DFT results

Q: What does optB88-vdW give for Ba3SrO4 (Pm-3m) (+4.5% shear strain between [110] and [001])?
A: The energy relative to the unstrained structure is 5.228 meV atom⁻¹ and the shear stress σ_s is 1.806 GPa.

Task: estimate the r2SCAN+rVV10 result for BaAg2TiF8 (barium silver titanium fluoride) (P2/m, no. 10) ((100) biaxial strain, ε = -0.75%).
Answer: energy relative to the unstrained structure 0.545 meV atom⁻¹ and average in-plane normal stress (+ tensile, − compressive) -0.767 GPa

Task: estimate the r2SCAN result for CdCu2SiS2Te2 (C2, no. 5) (-2% [001] uniaxial strain).
Answer: energy relative to the unstrained structure 1.393 meV atom⁻¹ and uniaxial stress (tension positive) -0.940 GPa

Task: estimate the PET-OMat-S+D3(BJ) (machine-learned potential) result for ZnO2 (Pa-3) (+0.5% biaxial strain in the (110) plane).
Answer: energy relative to the unstrained structure 0.332 meV atom⁻¹ and average in-plane normal stress (+ tensile, − compressive) 1.111 GPa

Q: What does vdW-DF-cx give for SrLaAsS (R3m) (+1.8% shear strain between [11-20] and [0001])?
A: The energy relative to the unstrained structure is 1.381 meV atom⁻¹ and the shear stress σ_s is 0.853 GPa.

Task: estimate the PET-OMat-S (machine-learned potential) result for barium nickel trioxide (P63mc, no. 186) ((0001) biaxial strain, ε = +1%).
Answer: energy relative to the unstrained structure 1.703 meV atom⁻¹ and average in-plane normal stress (+ tensile, − compressive) 1.930 GPa

Task: estimate the r2SCAN result for ZnMg3Si2O8 (Cm, no. 8) (+1% [001] uniaxial strain).
Answer: energy relative to the unstrained structure 0.838 meV atom⁻¹ and uniaxial stress (tension positive) 3.056 GPa

Q: What does N12 give for Ga2In3P4Sb (R3m, no. 160) ((0001) biaxial strain, ε = +1.6%)?
A: The energy relative to the unstrained structure is 5.063 meV atom⁻¹ and the average in-plane normal stress (+ tensile, − compressive) is 2.093 GPa.

Task: estimate the PBEsol result for reidite (ZrSiO4) (I41/a) (+1.6% biaxial strain in the (001) plane).
Answer: energy relative to the unstrained structure 7.412 meV atom⁻¹ and average in-plane normal stress (+ tensile, − compressive) 7.445 GPa

Q: What does PBEsol give for CuPt-ordered GaAlAs2 (R3m) (-0.75% biaxial strain in the (0001) plane)?
A: The energy relative to the unstrained structure is 1.434 meV atom⁻¹ and the average in-plane normal stress (+ tensile, − compressive) is -1.227 GPa.

Task: estimate the r2SCAN+SOC result for RbLiBr2 (rubidium lithium bromide) (Immm, no. 71) (+0.75% [100] uniaxial strain).
Answer: energy relative to the unstrained structure 0.128 meV atom⁻¹ and uniaxial stress (tension positive) 0.174 GPa

Q: What does TPSS give for InAlMo2O8 (indium aluminum molybdenum oxide) (P-3m1, no. 164) ((0001) biaxial strain, ε = +1%)?
A: The energy relative to the unstrained structure is 1.404 meV atom⁻¹ and the average in-plane normal stress (+ tensile, − compressive) is 1.567 GPa.

Task: estimate the PBEsol result for beta-tellurium(VI) oxide ((10-10) biaxial strain, ε = -1.6%).
Answer: energy relative to the unstrained structure 5.090 meV atom⁻¹ and average in-plane normal stress (+ tensile, − compressive) -4.412 GPa

Task: estimate the r2SCAN result for RbK5P2 (rubidium potassium phosphide) (P3m1, no. 156) ((0001) biaxial strain, ε = -0.75%).
Answer: energy relative to the unstrained structure 0.510 meV atom⁻¹ and average in-plane normal stress (+ tensile, − compressive) -0.308 GPa

Q: What does PBEsol give for Cd4S2SeTe (R3m, no. 160) (ε = +1.5% along [1-100], all other strain components zero)?
A: The energy relative to the unstrained structure is 1.461 meV atom⁻¹ and the uniaxial stress (tension positive) is 1.127 GPa.

Q: What does LDA give for CdAg2SiSeTe3 (Cm, no. 8) ((100) biaxial strain, ε = -3.6%)?
A: The energy relative to the unstrained structure is 17.88 meV atom⁻¹ and the average in-plane normal stress (+ tensile, − compressive) is -2.645 GPa.